Simulation summary

PBEsol ΔSCF on r2SCAN+rVV10 geometries gives a surface Co atom (bonded to H and 7 Si; 0.5 Å below the adsorbate-free surface's top heavy atom) beside reacted SiH3(NMe2) (split into C2H8NSi (on Co and Si) and H (on Co and Si)) on clean CoSi2(111) with the surface stacking sequence Si/Co/Si (coverage 0.91 per nm²) (remark: its lab check passed, but had no case like this; other products may be lower) a ΔBE(Co 2p3/2) vs. the substrate peak of -0.10 eV.

PBEsol ΔSCF on r2SCAN+rVV10 geometries gives a surface Co atom (bonded to 9 Co, and to S of the adsorbate; 0.1 Å above the adsorbate-free surface's top heavy atom; one of 3 alike) beside reacted EtSH (split into C2H5S (on Co) and H (on Co)) on pristine cobalt (0001) substrate (coverage 1.19 per nm²) (remark: its lab check passed, but had no case like this; other products may be lower; about the mean of a spin-split line) a ΔBE(Co 2p3/2) vs. the substrate peak of -0.12 eV.

r2SCAN ΔSCF on r2SCAN+rVV10 geometries gives a Co atom (bonded to 5 C and Co) of intact adsorbed dicobalt hexacarbonyl tert-butylacetylene on pristine RuAl (110) facet (coverage 1.00 per nm²) (remark: not checked against measurements; at best metastable, as a reacted form is lower; less sure for a transition metal in a compound) a core-level Co 2p3/2 binding-energy shift (relative to Co bonded to 5 C and Co in gaseous CCTBA, after adding the adsorbate-free surface's work function) of -2.11 eV, an initial-state part of the Co 2p3/2 shift (relative to Co bonded to 5 C and Co in gaseous CCTBA, after adding the adsorbate-free surface's work function) of -0.07 eV and a final-state (screening) part of the Co 2p3/2 shift (relative to Co bonded to 5 C and Co in gaseous CCTBA, after adding the adsorbate-free surface's work function) of -2.04 eV.